Calculated properties

formula & symmetry & system & method & remark & result \\
\hline
CuAu$_2$Pd$_5$ & No. 139 & - & SevenNet-0 (machine-learned potential) & - & shear modulus (VRH average) 38.23 GPa; VRH Young's modulus 106.4 GPa; elastic stiffness c11 217.9 GPa; elastic stiffness c12 114.4 GPa; elastic stiffness c13 153.7 GPa; elastic stiffness c33 193.9 GPa \\
AgAs2F12 & P-1 & - & rVV10 & - & mean atomic volume 13.4 A^3/atom \\
Ba2Ag2S2Se & C2/m & -1.5% biaxial strain in the (001) plane & HSE06 hybrid DFT & - & unit-cell edge length a 14.85 angstrom; unit-cell parameter b 4.388 angstrom; lattice parameter c 6.360 angstrom; density ρ 5.285 g cm⁻³; ⟨d$_{NN}$⟩ 2.716 angstrom; shortest Ba–neighbor distance in the first coordination shell 3.126 angstrom \\
CoAlGe & P4/nmm & -1% biaxial strain in the (110) plane & r2SCAN meta-GGA & without LO-TO splitting & highest phonon wavenumber at q = 0 (without LO–TO splitting) 385 cm^-1 \\
Pt3TeS5 & Cm & - & LAK & doubtful: it includes the strain energy of another functional's geometry & enthalpy of formation -0.43 eV atom⁻¹ \\
4H-ZnS & - & +1% uniaxial deformation along [0001], cell otherwise fixed & BEEF-vdW & - & strain energy E$_s$ 0.651 meV/atom; uniaxial stress σ (positive in tension) 1.271 GPa \\
BaRh3B2 & P6/mmm & -2% biaxial strain in the (0001) plane & mBEEF & - & mean atomic volume 13.5 A^3/atom \\
L12 InMg$_3$ & - & - & HSE06 hybrid DFT & - & mean atomic volume 22.6 A^3/atom \\